DFT results

crystal, space group, method, calculated band gap [eV]
RhAl₃, Pm3̄m, r2SCAN meta-GGA, 0.00